Computed values

formula, space group, system, theory, remark, result
a 4-atom Nb cluster on monolayer MoSe2, -, lowest heaped or upright form, r²SCAN+rVV10, -, "shortest Nb-Nb distance in the cluster 2.42 Å; d_min to surface Se 2.44 Å; net Bader charge of the cluster 1.92 e; net spin magnetisation of the cluster by Hirshfeld partitioning 0.3 Bohr magnetons; adhesion energy of the cluster to the support, without cluster relaxation energy (positive = attractive) 4.55 eV"
"HfO2 (amorphous, 6.7 surface OH per nm²)", -, "Cl atom (bonded to Al, and to Hf of the surface) of intact adsorbed AlMeCl2, coverage 0.84 × 10¹⁴ cm⁻²", r²SCAN+rVV10, "one small patch, and a learned potential made the glass; partly dissociated, with a bond stretched by over 18%", r(Cl-Al) 2.59 Å; d(Cl–Hf_surf) 2.68 Å; Δz above the uppermost heavy atom of the adsorbate-free surface -0.7 Å
MgAl2O4 (amorphous), -, one He atom, transition-state theory on r²SCAN on r²SCAN+rVV10 geometries, not checked against measurements; a learned potential made the glass; uncertain by an order of magnitude or more; a real film may be far more permeable, "log10 P (P in mol m⁻¹ s⁻¹ Pa⁻¹, dilute gas, 25 °C, median of 5 cells) -41.5; log10 P (P in mol m⁻¹ s⁻¹ Pa⁻¹, dilute gas, 200 °C, median of 5 cells) -31.2; log10 P (P in mol m⁻¹ s⁻¹ Pa⁻¹, dilute gas, 400 °C, median of 5 cells) -26.0"
"C2H6 adsorbed on hydroxylated rutile SnO2(110), with 4.7 terminal OH and 4.7 bridging OH per nm²", -, "undissociated, 0.78 molecules/nm²", RPBE-D3//r²SCAN+rVV10, not checked against measurements; depends on the slab's thickness, adsorption energy (negative if bound) -0.24 eV
grain boundary diffusion of S along the Σ3(111)[1-10] symmetric tilt boundary of fcc Ir, -, -, RPBE, the same calculation in r2SCAN missed its lab check; the defect probably lies lower away from the boundary, "activation energy in the easiest direction minus the bulk value -0.09 eV; activation energy in the easiest direction minus the bulk value, plus the segregation energy -0.28 eV"
H-decorated O vacancy near the interface of amorphous La2O3 on amorphous SiO2, -, at a depth of 2.4 Å in amorphous La2O3 from interface 1, r²SCAN, one site in one model; a lower structure may be missing; the passivant doesn't stay bonded at the defect; an unsure charge correction; its depth differs with its charge; not checked against measurements, "passivation reaction energy referenced to H2 molecules, with the Fermi level at mid-gap of amorphous La2O3 (negative = exothermic) -0.93 eV"
pristine Ru(0001), -, "surface Ru atom (bonded to 9 Ru, and to O of the adsorbate; 0.1 Å above the adsorbate-free surface's top heavy atom; one of 2 alike) beside intact adsorbed (3-aminopropyl)triethoxysilane, coverage 0.63 × 10¹⁴ cm⁻²", r²SCAN+rVV10, -, shortest Ru-Ru bond distance 2.59 Å; longest Ru–Ru bond length 2.76 Å; bond length between surface Ru and adsorbate O 2.31 Å
rutile TiO2, "P42/mnm, No. 136", "Mo at the Ti position, M_tot = 1 μ_B at q = +1, M_tot = 2 μ_B at q = 0", DD-r²SCAN, depends on the cell's size, charge-state transition level (0/+) referenced to the VBM 2.52 eV; charge-state transition level (0/+) under the CBM 0.96 eV
complex formation in water (C6H6O3 + [WO4]²⁻ → [WO3(C6H5O3)(OH)]²⁻), -, "ligand, in any protonation state: maltolate", PBE0-D3(BJ)/SMD//B3LYP-D4 with 12 explicit outer waters, "not checked against measurements, and ωB97M-V/SMD's mean absolute error on binding constants is 2.5 log units", log10(K_eq) at T = 25 °C -0.8
the product complex of the gas-phase protolysis NiCp2 + CH3CH2OH → Ni(CH3CH2O)Cp + CpH, -, triplet, PW6B95-D3(BJ)//ωB97X-D3(BJ), not checked against measurements, ΔH(298 K) relative to separated reactants 63.1 kJ mol⁻¹
reaction Cu(hfac)(vtms)(g) + 4 O2(g) + 5/3 NH3(g) → Cu(s) + vtms(g) + 5 CO2(g) + 5/6 N2(g) + 6 HF(g), -, "hfac: hexafluoroacetylacetonate, vtms: vinyltrimethylsilane, SiC5H12", optB88-vdW//rev-vdW-DF2, "this method missed its lab check, putting depositions too far uphill", "reaction energy (electronic) -17.90 eV; reaction free energy ΔG(T = 200 °C, p_i = 1 bar for each gas) -22.42 eV; reaction free energy ΔG(T = 300 °C, p_i = 1 bar for each gas) -23.31 eV; reaction free energy ΔG(T = 400 °C, p_i = 1 bar for each gas) -24.20 eV"
cubic HfN, "Fm-3m, No. 225", "Ga diffusion via vacancies, substituting for N, as a complex with a vacant N site", r²SCAN, this method missed its lab check, diffusion activation energy at constant vacancy concentration 3.22 eV
"free-standing Hf0.5Zr0.5O2 slab (parent phase: monoclinic P21/c, orientation: (-111), cation layers: 6)", -, "Hf and Zr in alternate planes, with 2 H2O taken up on each face, doped with 1 Si for Hf per 44 Å² cell, dopants in the second cation layer at the face with the higher vacuum level before doping", one-shot HSE06 on r²SCAN+rVV10 orbitals and geometries, the same calculation in r2SCAN+rVV10 missed its lab check, "silicon segregation energy ΔE_seg (zero at the film center, negative = more stable) -0.387 eV per Si"
orthorhombic Si2N2O, "Cmc21, No. 36", "Al at the Si position adjacent to Al at the Si position, charge +1, spin 3/2, about C1 symmetry, nucleus: Si with 1 O at 1.61 Å and 3 N at 1.71 to 1.74 Å, 1.74 Å from the atom with the most spin, mean of 2 alike", r²SCAN on HSE06 geometries, the isotropic part lacks core polarization, isotropic hyperfine interaction with the ²⁹Si nucleus 9.04 MHz; b(²⁹Si) (A∥ = a + 2b) 0.20 MHz
2-atom Pd nucleus on a Pt(111) substrate, -, "most stable structure located, not reacted with the substrate", RPBE, the same calculation in r2SCAN+rVV10 missed its lab check, "energy gain per atom on clustering of isolated adatoms (positive if clustering is favorable) 0.04 eV; energy required to detach a single atom from the cluster onto the bare surface as an isolated adatom 0.08 eV; per-atom atomisation energy of the adsorbed cluster into gas-phase atoms, leaving the clean slab 2.72 eV"
hexagonal VN, "P-6m2, No. 187", "niobium impurity atoms dissolved, Δμ_i ≤ 0 and vacancy E_f ≥ 0 as the only bounds on the rich limits, no limits from other compounds", optB86b-vdW on r²SCAN geometries, not checked against measurements, "Q_int (equilibrium, V-rich, from the most stable site) 11.98 eV; Q_int (equilibrium, N-rich, from the most stable site) 14.72 eV"